Formula & Space group & Method & Remark & Piezoelectric stress coefficient (e15) [C/m²] & Piezoelectric stress coefficient (e22) [C/m²] & Piezoelectric stress coefficient (e31) [C/m²] & Piezoelectric stress coefficient (e33) [C/m²] \\
\hline
rhombohedral Al$_{4}$CdP$_{4}$Se & R3m, No. 160 & r2SCAN & signs depend on the cell's orientation & -0.02 & -0.04 & -0.03 & 0.13 \\